Calculated properties

According to LDA, YSH (space group P63/mmc) has a heat of formation of -1.8 eV atom⁻¹.
At the LDA level, KZrO₃ (space group C2/m) shows a heat of formation of -3.0 eV atom⁻¹.